Simulation summary

Ba2Pd4GeAs3 (P-4m2) was studied in r2SCAN meta-GGA, where its spectral extent of optical hyperbolicity equals 0.00 eV and its average imaginary part of the interband relative permittivity (800–2500 nm) equals 30.